First-principles data

polar o-phase (Pca21) HfO₂ (101) film with 4 layers of metal ions and vacuum on both sides, polar axis c, bare; r²SCAN+rVV10 (remark: not checked against measurements; the k-mesh can miss a band edge); electron affinity from the bulk CBM at the positive polar surface: 1.02 eV; Eea relative to the bulk conduction-band edge (negatively polarised face): 2.15 eV
slab model of the monoclinic Hf₀.₅Zr₀.₅O₂ (011) surface (P21/c, free-standing, 8 cation layers), Hf and Zr in alternate planes, at +3% biaxial strain, bare; one-shot HSE06 on r²SCAN+rVV10 orbitals and geometries (remark: not checked against measurements; the k-mesh can miss a band edge); χ (from bulk CBM, face with higher E_vac): 1.58 eV; electron affinity from the bulk CBM at the surface with the lower vacuum level: 1.51 eV
slab model of the monoclinic ZrO₂ (111) surface (P21/c, free-standing, 5 cation layers), with 4 × (O replaced by NH) on each face per 49 Å² cell; one-shot HSE06 on r²SCAN+rVV10 orbitals and geometries (remark: not checked against measurements; sensitive to the arrangement of H; the k-mesh can miss a band edge); electron affinity (EA) based on the bulk conduction band edge, averaged over the top and bottom surfaces: 1.02 eV